At the optB88-vdW//rev-vdW-DF2 level, atomic bromine adsorbed as a layer on Al/Sc-terminated Al3Sc(111) (slab area 1.16 × 10⁻¹⁴ cm² per cell) (remark: not checked against measurements) shows a mean reaction energy per adsorbate for forming the adlayer from Br2(g), at 6.9 nm⁻² of -2.17 eV, a mean reaction energy per adsorbate for forming the adlayer from Br2(g), at 7.7 nm⁻² of -2.10 eV and a mean reaction energy per adsorbate for forming the adlayer from Br2(g), at 10.3 nm⁻² of -1.82 eV.
At the optB88-vdW//rev-vdW-DF2 level, CH3C-covered Sc/Si-terminated ScSi(010) (c < a < b setting) (slab area 1.16 × 10⁻¹⁴ cm² per cell) (remark: not checked against measurements) shows a ΔE_f per adsorbate at 6.0 nm^-2 vs. CH4(g) and H2(g), mean of 1.91 eV, a ΔE_f per adsorbate at 6.9 nm^-2 vs. CH4(g) and H2(g), mean of 1.96 eV, a ΔE_f per adsorbate at 7.7 nm^-2 vs. CH4(g) and H2(g), mean of 2.05 eV and a ΔE_f per adsorbate at 8.6 nm^-2 vs. CH4(g) and H2(g), mean of 2.15 eV.
According to RPBE//rev-vdW-DF2, SiH/Mo(110) (slab area 1.12 × 10⁻¹⁴ cm² per cell) has a ΔE_f per adsorbate at 0.9 nm^-2 vs. SiH4(g) and H2(g), mean of -1.20 eV, a ΔE_f per adsorbate at 2.7 nm^-2 vs. SiH4(g) and H2(g), mean of -1.24 eV, a ΔE_f per adsorbate at 5.3 nm^-2 vs. SiH4(g) and H2(g), mean of -1.23 eV, a ΔE_f per adsorbate at 8.0 nm^-2 vs. SiH4(g) and H2(g), mean of -1.19 eV, a ΔE_f per adsorbate at 10.7 nm^-2 vs. SiH4(g) and H2(g), mean of -1.07 eV and a ΔE_f per adsorbate at 12.5 nm^-2 vs. SiH4(g) and H2(g), mean of -0.89 eV.
According to rev-vdW-DF2, an adlayer of WCp on Si-terminated tetragonal WSi2(112) (slab area 1.66 × 10⁻¹⁴ cm² per cell) (remark: not checked against measurements; a forced packing, past saturation) has a ΔE_f per adsorbate at 4.8 nm^-2 vs. W(s), CH4(g), H2(g), mean of 5.14 eV.
According to r²SCAN+rVV10//rev-vdW-DF2, N-covered NbSi2(10-12) surface with Si termination (atomic N adlayer) (slab area 1.53 × 10⁻¹⁴ cm² per cell) (remark: not checked against measurements; the surface itself rearranges; at best metastable in rev-vdW-DF2; may be far too high, as forms that rebuild the surface were set aside) has a mean reaction energy per adsorbate for forming the adlayer from N2(g), at 14.3 nm⁻² of -0.80 eV and a mean reaction energy per adsorbate for forming the adlayer from N2(g), at 15.0 nm⁻² of -0.74 eV.
At the optB88-vdW//rev-vdW-DF2 level, a layer of adsorbed C5H7O2 on a Ru(10-15) slab (1.69 nm² cell, acac: acetylacetonate) (remark: not checked against measurements) shows a ΔE_f per adsorbate at θ = 0.6 nm⁻² (ref. CH4(g), H2O(g), H2(g)) of 2.74 eV, a ΔE_f per adsorbate at θ = 1.2 nm⁻² (ref. CH4(g), H2O(g), H2(g)) of 2.98 eV, a ΔE_f per adsorbate at θ = 1.8 nm⁻² (ref. CH4(g), H2O(g), H2(g)) of 3.03 eV, a ΔE_f per adsorbate at θ = 2.4 nm⁻² (ref. CH4(g), H2O(g), H2(g)) of 3.10 eV, a ΔE_f per adsorbate at θ = 3.0 nm⁻² (ref. CH4(g), H2O(g), H2(g)) of 3.47 eV and a ΔE_f per adsorbate at θ = 4.1 nm⁻² (ref. CH4(g), H2O(g), H2(g)) of 3.90 eV.
At the rev-vdW-DF2 level, a cyclopentadienyl (Cp) adlayer on Al/Rh-terminated RhAl(110) (slab area 1.01 × 10⁻¹⁴ cm² per cell) (remark: not checked against measurements; a forced packing, past saturation) shows a ΔE_f per adsorbate at 5.9 nm^-2 vs. CH4(g) and H2(g), mean of 6.47 eV.
According to RPBE//rev-vdW-DF2, an adlayer of CH3O on Al/Ni-terminated NiAl(110) (0.94 nm² cell) (remark: not checked against measurements; the surface itself rearranges; at best metastable in rev-vdW-DF2; may be far too high, as forms that rebuild the surface were set aside) has a ΔE_f per adsorbate at θ = 12.8 nm⁻² (ref. CH4(g), H2O(g), H2(g)) of 1.78 eV.